{"compound": "Ru3Co2", "space_group": "P-3m1", "method": "PBEsol", "N(E) within ~0.2 eV of EF [states/eV per atom]": 1.474, "spin polarisation of the electronic states near the Fermi level [%]": -29.65, "highest spin magnetic moment among all atomic sites [μB]": 0.884}